DFT results

Within transition-state theory on rev-vdW-DF2//r2SCAN+rVV10, the reaction [C6H6N]* + InMe3 → Me* + [C6H6N]InMe2 (InMe3 = trimethylindium) at a full inhibitor layer of aniline (bound by aniline → C6H6N* + ½ H2; 4.5 per nm²) on TiN(100) (clean surface) (cell footprint 1.78 nm², gas pressure set to 10 Pa) (remark: not checked against measurements; no saddle was found; the products lie above the transition state; with estimated vibrations) is found to have a log10 of the reaction probability per collision (250 °C) of -16.3.